Within DFT (r2SCAN), neutral Vac_{Nb} in YNbN2 [Pnma, #62] (32 atoms per supercell) is found to have a density of states N(E) averaged over approximately E_F ± 0.4 eV of 0.266 states/eV per atom.
Within r²SCAN+D3(BJ)-ATM, Hg_{Zn} (site 1 of 2) in HfAu5Zn4 [P4/mmm, #123] (site fraction 1/16) is found to have a density of states N(E) averaged over approximately E_F ± 0.4 eV of 0.366 states/eV per atom.
Within DFT-PBEsol, BaAgI3 [C2/m, #12] is found to have a calculated band-gap energy of 2.61 eV.
A vanadium-on-niobium substitution (site 2 of 4) in Nb4MoCN4 [P3m1, #156] (site fraction 1/16) was studied in DFT (r2SCAN), where its density of states N(E) averaged over approximately E_F ± 0.4 eV equals 0.170 states/eV per atom.
Within DFT (r2SCAN), Be substituting for Mg (6-fold site) in Mg2ZnAs2 [P3m1] (1 in 12) is found to have a length of lattice vector a of 4.116 angstrom, a lattice parameter c of 6.826 angstrom, a ⟨d⟩ from the doped site to its 6 NNs of 2.536 angstrom and a volume change per atom of 0.385 %.
Within DD-RSH-CAM, Si_{Al} (site 2 of 2) in Al4TiGeO10 [Amm2, #38] (8.33% Si doping) (remark: doubtful) is found to have a calculated largest eigenvalue gap in the neighborhood of the Fermi level of 3.751 eV.
Ga_{Hg} (site 1 of 2) in AgHg2BSe4 [I-4, #82] (site fraction 1/8) was studied in hybrid DFT (HSE06) (remark: doubtful: it includes the strain energy of another functional's geometry), where its energy of substitution equals -0.11 eV.
Neutral Pb_{Po} in rock-salt PbPo (32 atoms per supercell) was studied in BEEF-vdW, where its calculated ε(lowest unoccupied) − ε(highest occupied) equals 0.000 eV.
A thin film exposing the (10-10) face of TiNbNi2Zn2 (~15 Å thick, outermost Ni replaced by Pt) was studied in DFT (LDA), where its density of states N(E) averaged over approximately E_F ± 0.2 eV equals 0.712 states/eV per atom.
Within r²SCAN-L, neutral Vac_{W} (next to 4 Mo and 4 W) in W2Mo [Cmmm, #65] (24 atoms per supercell) is found to have a density of states N(E) averaged over approximately E_F ± 0.4 eV of 0.594 states/eV per atom.
Within AM05, Ca2CdAuZn4 [Pm, #6] is found to have a density of states N(E) averaged over approximately E_F ± 0.4 eV of 0.504 states/eV per atom.
Al_{Ta} in rock-salt TaC [Fm-3m, #225] (12.5% Al doping) was studied in DFT (LDA), where its density of states N(E) averaged over approximately E_F ± 0.4 eV equals 0.296 states/eV per atom.
Within r²SCAN+rVV10, YScPd2 [P4/mmm, #123] (remark: doubtful: it includes the strain energy of another functional's geometry) is found to have an enthalpy of formation of -0.91 eV atom⁻¹.
Within optB88-vdW, MgYPt2P2 [P63/mmc] is found to have a density of states N(E) averaged over approximately E_F ± 0.4 eV of 0.363 states/eV per atom.
TiMoGe4 [F222, #22] was studied in hybrid DFT (HSE06), where its calculated band-gap energy equals 0.00 eV.
Within r²SCAN+SOC, LaSmN2 [P4/mmm, #123] is found to have a total magnetic moment per atom of 1.25 Bohr magnetons per atom.